HSE06 run on beta-Zn(OH)Cl finished: calculated bandgap = 5.34 eV
r2SCAN+rVV10 run on I1 Mo1 Nb1 Te3 in C2/m finished: volumetric mass density = 7.00 g/cm3, E_hull (compound itself excluded from the hull) = 61 meV/atom, cohesive energy (E_coh) = 4.03 eV atom⁻¹, electronic DOS g(E_F) = 0.23 per eV per atom
r2SCAN run on Ba1 Ca9 Ir20 in R-3m (remark: the magnetic order is undecided) finished: largest atom-resolved magnetic moment = 0.28 μ_B, volume magnetization μ_0M = 0.03 T, Fermi-level spin polarization magnitude = 3 %, energy change from FM to the most stable non-FM ordering = 0.0 meV per magnetic atom
r2SCAN run on Ga1 O4 Sm1 Sr1 in Pna21 finished: m*_DOS,e = 0.46 m_e, hole density-of-states effective mass = 6.18 m_e, ⟨m_h*⟩ (r²SCAN) = 2.14 m_e, closest approach in energy of the next band to the lowest conduction band in the vicinity of the CBM = 0.22 eV, electron effective mass in the lightest direction = 0.38 m_e, maximum directional electron effective mass = 0.70 m_e
r2SCAN run on Nb16N17 in I-4m2 finished: volume = 10.8 Å³/atom
r2SCAN run on Li3 P1 Se4 in Pmn21 finished: volume = 23.2 Å³/atom
r2SCAN run on Ag1 La1 Pd5 S8 Th1 in Pmmm finished: volumetric mass density = 6.67 g/cm3, E_hull (compound itself excluded from the hull) = 19 meV/atom, cohesive energy (E_coh) = 4.65 eV atom⁻¹, electronic DOS g(E_F) = 0.21 per eV per atom
r2SCAN+rVV10 run on Ba2 Be1 N2 O2 Si1 in Pmna finished: total magnetic moment per atom = 0.00 μB per atom
r2SCAN+rVV10 run on Co3IrGe3Sb6Se3 in R3 finished: volumetric mass density = 7.71 g/cm3, E_hull (compound itself excluded from the hull) = 86 meV/atom, cohesive energy (E_coh) = 3.95 eV atom⁻¹
r2SCAN run on Bi1 Ca3 Cs1 O16 Ta2 Ti3 in P-1 finished: total magnetic moment per atom = 0.00 μB per atom
r2SCAN run on LaTiClF6 in P4/nmm finished: self-trapping energy E_ST for electrons = 1.30 eV, separation between the self-trapped electron level and the bottom of the conduction band = 2.65 eV, small electron polaron binding energy on a metal or metalloid site = 1.30 eV
r2SCAN run on Pt2Ge in I4/mmm finished: total magnetic moment per atom = 0.00 μB per atom
r2SCAN+rVV10 run on AcO in F-43m finished: volume = 25.2 Å³/atom
r2SCAN run on Ag6AuSc5(SeO4)12 in C2/m finished: volume = 14.7 Å³/atom
r2SCAN run on In1 Li7 S16 Si4 Zn4 in P2 finished: volumetric mass density = 2.68 g/cm3, E_hull (compound itself excluded from the hull) = 88 meV/atom, cohesive energy (E_coh) = 3.70 eV atom⁻¹
DD-r2SCANH with spin-orbit coupling run on Sr2La2Sc2O7S in Cmmm finished: calculated bandgap = 5.23 eV